Computed values

Q: What does HSE03 give for a neutral Pt vacancy (VPt) (next to 2 Ag and 8 Pt) in tetragonal Pt$_{8}$Ag (space group I4/mmm, tetragonal) (27-atom cell)?
A: The DOS within ~0.4 eV of E$_{F}$ is 0.823 states/eV per atom.

Task: estimate the PBEsol result for Ta replacing Zr (TaZr) (site 2 of 3) in tetragonal Zr$_{5}$Ti$_{2}$N$_{7}$ (space group I4/mmm, tetragonal) (20% Ta).
Answer: DOS within ~0.4 eV of E$_{F}$ 0.403 states/eV per atom

Task: estimate the HSE06 result for hexagonal W$_{2}$Ru$_{3}$Co$_{3}$ (space group P$\bar{6}$m2, hexagonal).
Answer: DOS within ~0.4 eV of E$_{F}$ 0.456 states/eV per atom

Task: estimate the vdW-DF2 result for rhombohedral SrNiCuZn (space group R3m, rhombohedral).
Answer: DOS within ~0.4 eV of E$_{F}$ 0.482 states/eV per atom

Task: estimate the r2SCAN+SOC result for a neutral Hf vacancy in ScHfAl4 (space group F-43m) (48-atom cell).
Answer: DOS within ~0.4 eV of E$_{F}$ 0.406 states/eV per atom

Q: What does PBEsol give for tetragonal Sc$_{2}$ZrPd (space group P4/mmm, tetragonal)?
A: The DOS within ~0.4 eV of E$_{F}$ is 1.061 states/eV per atom.

Q: What does r2SCAN-L give for tetragonal SrMg$_{2}$In$_{9}$ (space group P4/mmm, tetragonal)?
A: The DOS within ~0.4 eV of E$_{F}$ is 0.452 states/eV per atom.

Q: What does r2SCAN give for a neutral N interstitial defect ($\mathrm{N_{i}}$) in tetragonal Hf$_{2}$TaNbC$_{4}$ (space group I4/mmm, tetragonal) (32-atom cell)?
A: The DOS within ~0.4 eV of E$_{F}$ is 0.262 states/eV per atom.

Q: What does HSE06 give for Ni replacing Cu (NiCu) (site 1 of 2) in orthorhombic Cu$_{3}$Si (space group Pmmn, orthorhombic) (1 in 24)?
A: The DOS within ~0.4 eV of E$_{F}$ is 0.220 states/eV per atom.

Q: What does LDA give for Y replacing Zr (YZr) in hexagonal ZrTe$_{2}$ (space group P6$_{3}$mc, hexagonal) (12.5% Y)?
A: The DOS within ~0.4 eV of E$_{F}$ is 0.294 states/eV per atom.

Task: estimate the r2SCAN+D3(BJ) result for triclinic NbWS$_{4}$ (space group P1, triclinic).
Answer: DOS within ~0.4 eV of E$_{F}$ 0.425 states/eV per atom

Task: estimate the r2SCAN result for Sb replacing Se ($\mathrm{Sb_{Se}}$) (site 4 of 5) in trigonal Mo$_{3}$VS$_{3}$Se$_{5}$ (space group P3m1, trigonal) (1 in 15).
Answer: DOS within ~0.4 eV of E$_{F}$ 0.292 states/eV per atom and maximum spin magnetic moment on a single atom 1.002 Bohr magnetons

Task: estimate the r2SCAN+SOC result for a neutral Zr vacancy (VZr) (site 3 of 3) in trigonal Zr$_{2}$S$_{3}$ (space group P$\bar{3}$1c, trigonal) (40-atom cell).
Answer: DOS within ~0.4 eV of E$_{F}$ 0.384 states/eV per atom

Q: What does HSE06 give for Ti6C3N2 (space group C2/m)?
A: The DOS within ~0.4 eV of E$_{F}$ is 0.285 states/eV per atom.

Task: estimate the r2SCAN result for Ni replacing Fe (NiFe) in tetragonal Hf$_{4}$FePt (space group P4/mcc, tetragonal) (1 in 4).
Answer: DOS within ~0.4 eV of E$_{F}$ 0.987 states/eV per atom

Task: estimate the MS-PBEl result for NbMoAs3 (space group Cm).
Answer: DOS within ~0.4 eV of E$_{F}$ 0.445 states/eV per atom

Q: What does MVS give for Ta replacing Ti (TaTi) (next to 6 Al and 8 Ti) in rhombohedral Ti$_{3}$Al$_{2}$ (space group R$\bar{3}$m, rhombohedral) (1 in 21)?
A: The DOS within ~0.4 eV of E$_{F}$ is 0.584 states/eV per atom, the electron spin polarization in an energy window around E$_{F}$ is -9.83 %, the net spin magnetization integrated over the cell is 9.518 Bohr magnetons and the maximum spin magnetic moment on a single atom is 0.726 Bohr magnetons.

Q: What does OFR2 give for rhombohedral HfZn$_{3}$Ga$_{3}$ (space group R$\bar{3}$m, rhombohedral)?
A: The DOS within ~0.4 eV of E$_{F}$ is 0.280 states/eV per atom.

Task: estimate the r2SCAN result for I replacing S (IS) (site 3 of 3) in monoclinic Ta$_{4}$MoS$_{3}$Se$_{7}$ (space group Cm, monoclinic) (1 in 9).
Answer: DOS within ~0.4 eV of E$_{F}$ 0.507 states/eV per atom

Q: What does LDA (VWN) give for S substituting for Te in V2Te (space group P4/nmm) (1 in 8)?
A: The DOS within ~0.4 eV of E$_{F}$ is 0.846 states/eV per atom.

Task: estimate the r2SCAN result for Hg replacing Ga (HgGa) in L21 FeCo$_{2}$Ga (1 in 8).
Answer: DOS within ~0.4 eV of E$_{F}$ 0.483 states/eV per atom, electron spin polarization in an energy window around E$_{F}$ -28.26 %, net spin magnetization integrated over the cell 43.1 Bohr magnetons and maximum spin magnetic moment on a single atom 3.005 Bohr magnetons

Task: estimate the r2SCAN result for a neutral Sn-on-Pd antisite (site 4 of 5) in Pd12Sn3Bi (space group P4/mmm) (32-atom cell).
Answer: DOS within ~0.4 eV of E$_{F}$ 0.448 states/eV per atom

Task: estimate the PBEsol result for neutral antisite Co on the Ni sublattice (CoNi) in tetragonal NiCo$_{2}$Te$_{4}$ (space group I4$_{1}$/amd, tetragonal) (28-atom cell) (remark: doubtful: it relaxed to a cell whose proportions differ from the given one's by over 8%).
Answer: DOS within ~0.4 eV of E$_{F}$ 0.480 states/eV per atom

Task: estimate the OFR2 result for Sn replacing In (SnIn) in tetragonal WPt$_{6}$In (space group P4/mmm, tetragonal) (1 in 4).
Answer: DOS within ~0.4 eV of E$_{F}$ 0.677 states/eV per atom

Task: estimate the r2SCAN result for monoclinic Ti$_{4}$C$_{2}$SnPb (space group P2/m, monoclinic).
Answer: DOS within ~0.4 eV of E$_{F}$ 0.600 states/eV per atom, VRH shear modulus G 62.82 GPa, VRH Young's modulus 162.2 GPa, ΔH$_{mix}$ relative to Ti$_{2}$CSn (R$\bar{3}$m) and Ti$_{2}$CPb (R$\bar{3}$m) 3.771 meV per atom, isotropic Poisson ratio (VRH) 0.291 and longitudinal wave velocity of the polycrystalline aggregate 5.409 km/s

Task: estimate the MS1 result for Ta replacing Nb (TaNb) in tetragonal Ti$_{4}$NbAl$_{11}$ (space group P4mm, tetragonal) (1 in 4).
Answer: DOS within ~0.4 eV of E$_{F}$ 0.399 states/eV per atom

Task: estimate the HSE06 result for a neutral Ge vacancy (5-fold site) in Ba2Pt4NiGe3 (space group P-4m2) (30-atom cell).
Answer: DOS within ~0.4 eV of E$_{F}$ 0.490 states/eV per atom

Q: What does PBEsol give for a neutral Li interstitial defect ($\mathrm{Li_{i}}$) in trigonal TiSi$_{3}$TaC$_{5}$ (space group P3m1, trigonal) (40-atom cell)?
A: The DOS within ~0.4 eV of E$_{F}$ is 0.197 states/eV per atom.

Q: What does r2SCAN give for a neutral Fe vacancy ($\mathrm{Vac_{Fe}}$) in cubic TiVFeCo (space group F$\bar{4}$3m, cubic) (32-atom cell) (remark: doubtful)?
A: The DOS within ~0.4 eV of E$_{F}$ is 0.733 states/eV per atom, the electron spin polarization in an energy window around E$_{F}$ is 50.50 %, the net spin magnetization integrated over the cell is 14.43 Bohr magnetons and the maximum spin magnetic moment on a single atom is 1.590 Bohr magnetons.

Q: What does LDA give for RhAgTe4 (space group P2/m)?
A: The DOS within ~0.4 eV of E$_{F}$ is 0.391 states/eV per atom.

Task: estimate the BEEF-vdW result for Pd substituting for Cu (next to 1 Al and 7 Zn) in Cu6Zn5Al (space group C2/m) (1 in 18).
Answer: DOS within ~0.4 eV of E$_{F}$ 0.232 states/eV per atom

Task: estimate the PBEsol result for Zr replacing W (ZrW) in D019 WIr$_{3}$ (1 in 6).
Answer: DOS within ~0.4 eV of E$_{F}$ 0.488 states/eV per atom